Q: What does SevenNet-0 (machine-learned potential) give for intermetallic TaCoNiAl (P4mm)?
A: The cell volume per atom is 12.9 Å3/atom.